First-principles data

With VASP (PBEsol with hybrid band edges), we obtain for GaP–GaAs alloy (20% GaAs) doped with Zn to 10^19.2 cm⁻³, grown at 725 °C, anion share 0 and a hydrogen partial pressure of 10^−1.5 bar, with a post-growth anneal at 375 °C a log10 of the holes per cm³ of 18.62, a log10 of the compensating charge per cm³ of 18.65, a log10 of the solubility per cm³ of 18.26 and a supersaturation of 0.216 eV.